Simulation summary

Calculations on Ta$_{9}$Nb$_{2}$ (C2/m) with PET-OMAD-S (machine-learned potential) yield a Voigt–Reuss–Hill shear modulus of 23.47 GPa, a Hill Young's modulus E$_{H}$ of 67.33 GPa, a polycrystalline Poisson's ratio ν (Hill average) of 0.434, a polycrystalline longitudinal elastic wave velocity v$_{l}$ of 3.608 km/s, an aggregate shear-wave velocity V$_{S}$ of 1.230 km/s and a Debye temperature from elastic constants of 159.9 K. With PET-MAD-S 1.6 (machine-learned potential), we obtain for Ga$_{2}$AlN$_{2}$As (P3m1) a Voigt–Reuss–Hill shear modulus of 58.16 GPa, a Hill Young's modulus E$_{H}$ of 151.9 GPa, an elastic stiffness coefficient c$_{11}$ of 196.8 GPa, an elastic stiffness coefficient c$_{12}$ of 84.32 GPa, an elastic stiffness coefficient c$_{13}$ of 87.75 GPa and an elastic stiffness coefficient c$_{33}$ of 270.6 GPa. Calculations on chalcopyrite AgInSe2 (I-42d) with DFT-LDA yield a Voigt–Reuss–Hill shear modulus of 11.18 GPa, a Hill Young's modulus E$_{H}$ of 31.56 GPa, an elastic stiffness coefficient c$_{11}$ of 68.67 GPa, an elastic stiffness coefficient c$_{12}$ of 56.12 GPa, an elastic stiffness coefficient c$_{13}$ of 53.96 GPa and an elastic stiffness coefficient c$_{33}$ of 67.60 GPa. With SevenNet-l3i5 (machine-learned potential), we obtain for Mg$_{6}$Rh$_{4}$ZnCdSi$_{4}$ (Cm) a Voigt–Reuss–Hill shear modulus of 26.52 GPa, a Hill Young's modulus E$_{H}$ of 72.28 GPa, a polycrystalline Poisson's ratio ν (Hill average) of 0.363, a polycrystalline longitudinal elastic wave velocity v$_{l}$ of 4.837 km/s, an aggregate shear-wave velocity V$_{S}$ of 2.244 km/s and a Debye temperature from elastic constants of 294.3 K. With r2SCAN meta-GGA, we obtain for CaB$_{2}$S$_{4}$ (Cccm) a Voigt–Reuss–Hill shear modulus of 34.94 GPa, a Hill Young's modulus E$_{H}$ of 86.22 GPa, a polycrystalline Poisson's ratio ν (Hill average) of 0.234, a polycrystalline longitudinal elastic wave velocity v$_{l}$ of 6.342 km/s and an aggregate shear-wave velocity V$_{S}$ of 3.737 km/s. With PET-OMat-S (machine-learned potential), we obtain for Co$_{2}$BiSbO$_{6}$ (R$\bar{3}$) a Voigt–Reuss–Hill shear modulus of 56.99 GPa, a Hill Young's modulus E$_{H}$ of 148.3 GPa, an elastic stiffness coefficient c$_{11}$ of 230.5 GPa, an elastic stiffness coefficient c$_{12}$ of 99.69 GPa, an elastic stiffness coefficient c$_{13}$ of 75.37 GPa and an elastic stiffness coefficient c$_{33}$ of 172.4 GPa. With r2SCAN meta-GGA, we obtain for CoPSe (P2$_{1}$3) a Voigt–Reuss–Hill shear modulus of 121.9 GPa, a Hill Young's modulus E$_{H}$ of 285.6 GPa, an elastic stiffness coefficient c$_{11}$ of 350.9 GPa, an elastic stiffness coefficient c$_{12}$ of 41.45 GPa and an elastic stiffness coefficient c$_{44}$ of 103.9 GPa. With PET-OMat-S (machine-learned potential), we obtain for Sc2Hf2Pd9Pt3 (Fmm2) a Voigt–Reuss–Hill shear modulus of 77.16 GPa, a Hill Young's modulus E$_{H}$ of 201.2 GPa, a configurational energy (I4/mmm ordering taken as zero) of 2.474 meV/atom, a polycrystalline Poisson's ratio ν (Hill average) of 0.304, a polycrystalline longitudinal elastic wave velocity v$_{l}$ of 4.620 km/s and an aggregate shear-wave velocity V$_{S}$ of 2.452 km/s. With PET-OMat-S (machine-learned potential), we obtain for Co$_{3}$Fe (P6$_{3}$/mmc) a Voigt–Reuss–Hill shear modulus of 71.81 GPa, a Hill Young's modulus E$_{H}$ of 184.2 GPa, an elastic stiffness coefficient c$_{11}$ of 268.0 GPa, an elastic stiffness coefficient c$_{12}$ of 129.4 GPa, an elastic stiffness coefficient c$_{13}$ of 58.74 GPa and an elastic stiffness coefficient c$_{33}$ of 254.1 GPa. With PET-OMat-S (machine-learned potential), we obtain for KVS$_{2}$O$_{8}$ (C2/m) a Voigt–Reuss–Hill shear modulus of 20.03 GPa, a Hill Young's modulus E$_{H}$ of 49.94 GPa, a polycrystalline Poisson's ratio ν (Hill average) of 0.247, a polycrystalline longitudinal elastic wave velocity v$_{l}$ of 4.737 km/s, an aggregate shear-wave velocity V$_{S}$ of 2.747 km/s and a Debye temperature from elastic constants of 370.4 K. Calculations on VNiGa (P6$_{3}$/mmc) with PET-OMat-S (machine-learned potential) yield a Voigt–Reuss–Hill shear modulus of 72.01 GPa, a Hill Young's modulus E$_{H}$ of 188.6 GPa, an elastic stiffness coefficient c$_{11}$ of 293.1 GPa, an elastic stiffness coefficient c$_{12}$ of 129.9 GPa, an elastic stiffness coefficient c$_{13}$ of 96.70 GPa and an elastic stiffness coefficient c$_{33}$ of 261.2 GPa. Calculations on V$_{12}$Cr$_{2}$SiGe (Fm$\bar{3}$) with PET-OMat-S (machine-learned potential) yield a Voigt–Reuss–Hill shear modulus of 77.43 GPa, a Hill Young's modulus E$_{H}$ of 205.0 GPa, an elastic stiffness coefficient c$_{11}$ of 315.6 GPa, an elastic stiffness coefficient c$_{12}$ of 133.2 GPa, an elastic stiffness coefficient c$_{44}$ of 69.40 GPa and a polycrystalline Poisson's ratio ν (Hill average) of 0.324. Calculations on Ir$_{7}$Cd (Fm$\bar{3}$m) with HSE06 hybrid DFT yield a Voigt–Reuss–Hill shear modulus of 190.8 GPa, a Hill Young's modulus E$_{H}$ of 481.6 GPa, an elastic stiffness coefficient c$_{11}$ of 531.6 GPa, an elastic stiffness coefficient c$_{12}$ of 240.5 GPa, an elastic stiffness coefficient c$_{44}$ of 228.7 GPa and a polycrystalline Poisson's ratio ν (Hill average) of 0.262. Calculations on CuBSSe (Cc) with PET-OMAD-S (machine-learned potential) yield a Voigt–Reuss–Hill shear modulus of 56.05 GPa, a Hill Young's modulus E$_{H}$ of 143.5 GPa, a polycrystalline Poisson's ratio ν (Hill average) of 0.280, a polycrystalline longitudinal elastic wave velocity v$_{l}$ of 5.991 km/s, an aggregate shear-wave velocity V$_{S}$ of 3.313 km/s and a Debye temperature from elastic constants of 444.9 K. Calculations on HgMgSeTe (P3m1) with SevenNet-0 (machine-learned potential) yield a Voigt–Reuss–Hill shear modulus of 10.70 GPa, a Hill Young's modulus E$_{H}$ of 29.33 GPa, an elastic stiffness coefficient c$_{11}$ of 50.70 GPa, an elastic stiffness coefficient c$_{12}$ of 31.87 GPa, an elastic stiffness coefficient c$_{13}$ of 28.86 GPa and an elastic stiffness coefficient c$_{33}$ of 58.91 GPa. With MACE-MPA-0 (machine-learned potential), we obtain for Co3Pt2Pd2Ni (P-4m2) a Voigt–Reuss–Hill shear modulus of 92.64 GPa, a Hill Young's modulus E$_{H}$ of 241.8 GPa, an elastic stiffness coefficient c$_{11}$ of 290.5 GPa, an elastic stiffness coefficient c$_{12}$ of 156.0 GPa, an elastic stiffness coefficient c$_{13}$ of 172.3 GPa and an elastic stiffness coefficient c$_{33}$ of 277.6 GPa. Calculations on SiGe7 (P-4m2) with GFN1-xTB (tight binding) yield a Voigt–Reuss–Hill shear modulus of 34.94 GPa, a Hill Young's modulus E$_{H}$ of 89.79 GPa, an elastic stiffness coefficient c$_{11}$ of 120.4 GPa, an elastic stiffness coefficient c$_{12}$ of 38.02 GPa, an elastic stiffness coefficient c$_{13}$ of 51.49 GPa and an elastic stiffness coefficient c$_{33}$ of 103.6 GPa. With r2SCAN meta-GGA, we obtain for Cd$_{3}$SbBr$_{3}$ (Pm) (with the lattice vectors of Cd$_{3}$SbI$_{3}$) a Voigt–Reuss–Hill shear modulus of 6.50 GPa, a Hill Young's modulus E$_{H}$ of 16.74 GPa, a polycrystalline Poisson's ratio ν (Hill average) of 0.288, a polycrystalline longitudinal elastic wave velocity v$_{l}$ of 2.341 km/s and an aggregate shear-wave velocity V$_{S}$ of 1.277 km/s. With DFT (PBEsol), we obtain for NbAs (I4$_{1}$md) (with the lattice vectors of NbP) a Voigt–Reuss–Hill shear modulus of 112.6 GPa, a Hill Young's modulus E$_{H}$ of 296.2 GPa, an elastic stiffness coefficient c$_{11}$ of 409.5 GPa, an elastic stiffness coefficient c$_{12}$ of 248.0 GPa, an elastic stiffness coefficient c$_{13}$ of 204.5 GPa and an elastic stiffness coefficient c$_{33}$ of 316.5 GPa. Calculations on MgHg$_{4}$Se$_{2}$Te$_{3}$ (R3m) with MACE-MPA-0 (machine-learned potential) yield a Voigt–Reuss–Hill shear modulus of 13.94 GPa, a Hill Young's modulus E$_{H}$ of 37.17 GPa, an elastic stiffness coefficient c$_{11}$ of 62.19 GPa, an elastic stiffness coefficient c$_{12}$ of 29.36 GPa, an elastic stiffness coefficient c$_{13}$ of 22.05 GPa and an elastic stiffness coefficient c$_{33}$ of 62.51 GPa. With MACE-MPA-0 (machine-learned potential), we obtain for UNi$_{2}$Si$_{2}$ (P4/nmm) (remark: not the ground state) a Voigt–Reuss–Hill shear modulus of 61.84 GPa, a Hill Young's modulus E$_{H}$ of 161.7 GPa, an elastic stiffness coefficient c$_{11}$ of 222.8 GPa, an elastic stiffness coefficient c$_{12}$ of 79.92 GPa, an elastic stiffness coefficient c$_{13}$ of 116.1 GPa and an elastic stiffness coefficient c$_{33}$ of 186.9 GPa. Calculations on MoCu$_{3}$Se$_{4}$ (P$\bar{4}$3m) with r2SCAN meta-GGA (remark: doubtful: the cells may be in different spin or electronic states, so their differences needn't come from the stated change) yield a Voigt–Reuss–Hill shear modulus of 13.50 GPa, a Hill Young's modulus E$_{H}$ of 36.01 GPa, an elastic stiffness coefficient c$_{11}$ of 46.83 GPa and an elastic stiffness coefficient c$_{12}$ of 30.74 GPa. Calculations on Fe$_{2}$Pt$_{3}$Pd$_{7}$ (C2/m) with SevenNet-l3i5 (machine-learned potential) yield a Voigt–Reuss–Hill shear modulus of 68.83 GPa, a Hill Young's modulus E$_{H}$ of 183.4 GPa, a polycrystalline Poisson's ratio ν (Hill average) of 0.332, a polycrystalline longitudinal elastic wave velocity v$_{l}$ of 4.525 km/s, an aggregate shear-wave velocity V$_{S}$ of 2.268 km/s and a Debye temperature from elastic constants of 307.7 K. With PET-OMat-S (machine-learned potential), we obtain for CrPt4Zn (P4/mmm) (remark: not the ground state) a Voigt–Reuss–Hill shear modulus of 79.25 GPa, a Hill Young's modulus E$_{H}$ of 209.8 GPa, an elastic stiffness coefficient c$_{11}$ of 347.3 GPa, an elastic stiffness coefficient c$_{12}$ of 87.05 GPa, an elastic stiffness coefficient c$_{13}$ of 159.8 GPa and an elastic stiffness coefficient c$_{33}$ of 277.9 GPa. With PET-MAD-S 1.6 (machine-learned potential), we obtain for In3GaAl2Sb6 (Pmm2) a Voigt–Reuss–Hill shear modulus of 22.91 GPa, a Hill Young's modulus E$_{H}$ of 58.86 GPa, a polycrystalline Poisson's ratio ν (Hill average) of 0.284, an empirically estimated Vickers hardness of 3.460 GPa, a polycrystalline longitudinal elastic wave velocity v$_{l}$ of 3.834 km/s and an aggregate shear-wave velocity V$_{S}$ of 2.104 km/s. With MACE-MPA-0 (machine-learned potential), we obtain for Nb2TiTa5 (Imm2) a Voigt–Reuss–Hill shear modulus of 26.78 GPa, a Hill Young's modulus E$_{H}$ of 76.34 GPa, a polycrystalline Poisson's ratio ν (Hill average) of 0.425, a polycrystalline longitudinal elastic wave velocity v$_{l}$ of 3.975 km/s, an aggregate shear-wave velocity V$_{S}$ of 1.433 km/s and a Debye temperature from elastic constants of 184.5 K. Calculations on CdSnO$_{3}$ (R32) with SevenNet-l3i5 (machine-learned potential) yield a Voigt–Reuss–Hill shear modulus of 42.61 GPa, a Hill Young's modulus E$_{H}$ of 115.9 GPa, an elastic stiffness coefficient c$_{11}$ of 213.7 GPa, an elastic stiffness coefficient c$_{12}$ of 134.5 GPa, an elastic stiffness coefficient c$_{13}$ of 91.62 GPa and an elastic stiffness coefficient c$_{33}$ of 192.4 GPa. With PET-OMat-S (machine-learned potential), we obtain for CsCl-type HfRu a Voigt–Reuss–Hill shear modulus of 98.64 GPa, a Hill Young's modulus E$_{H}$ of 253.2 GPa, an elastic stiffness coefficient c$_{11}$ of 384.1 GPa, an elastic stiffness coefficient c$_{12}$ of 100.1 GPa, an elastic stiffness coefficient c$_{44}$ of 77.00 GPa and a polycrystalline Poisson's ratio ν (Hill average) of 0.283. Calculations on MgBeSe2 (I-42d) with PET-OMat-S (machine-learned potential) yield a Voigt–Reuss–Hill shear modulus of 28.11 GPa, a Hill Young's modulus E$_{H}$ of 72.43 GPa, an elastic stiffness coefficient c$_{11}$ of 89.15 GPa, an elastic stiffness coefficient c$_{12}$ of 43.65 GPa, an elastic stiffness coefficient c$_{13}$ of 44.49 GPa and an elastic stiffness coefficient c$_{33}$ of 71.80 GPa. With DFT (PBEsol), we obtain for Ge$_{3}$ZnS$_{4}$ (R$\bar{3}$m) a Voigt–Reuss–Hill shear modulus of 31.82 GPa, a Hill Young's modulus E$_{H}$ of 83.96 GPa, an elastic stiffness coefficient c$_{11}$ of 126.8 GPa, an elastic stiffness coefficient c$_{12}$ of 56.73 GPa, an elastic stiffness coefficient c$_{13}$ of 53.47 GPa and an elastic stiffness coefficient c$_{33}$ of 116.4 GPa. With r2SCAN meta-GGA, we obtain for WZnGa$_{2}$ (I$\bar{4}$m2) (remark: doubtful: differences from other cells or methods may come from unequal k-meshes, smearings or other settings) a Voigt–Reuss–Hill shear modulus of 105.2 GPa, a Hill Young's modulus E$_{H}$ of 260.2 GPa, an elastic stiffness coefficient c$_{11}$ of 290.3 GPa, an elastic stiffness coefficient c$_{12}$ of 146.1 GPa, an elastic stiffness coefficient c$_{13}$ of 77.54 GPa and an elastic stiffness coefficient c$_{33}$ of 305.1 GPa. Calculations on HfTi2Pt4Sb4 (Ama2) with PET-OMat-S (machine-learned potential) yield a Voigt–Reuss–Hill shear modulus of 48.44 GPa, a Hill Young's modulus E$_{H}$ of 127.2 GPa, a highest zone-center phonon frequency of the computed cell of 254.0 cm⁻¹, a configurational energy (I$\bar{4}$2m ordering taken as zero) of -2.726 meV/atom, a polycrystalline Poisson's ratio ν (Hill average) of 0.314 and a polycrystalline longitudinal elastic wave velocity v$_{l}$ of 4.130 km/s.